When a single Mn adatom at a close-packed step on the Rh(100) surface is calculated with GGA-PBEsol, the distance to the nearest Rh atom at the step's foot is 2.49 Å, the Bader charge at the step's foot is 0.67 e and the Hirshfeld spin moment, absolute value, at the step's foot is 3.94 Bohr magnetons.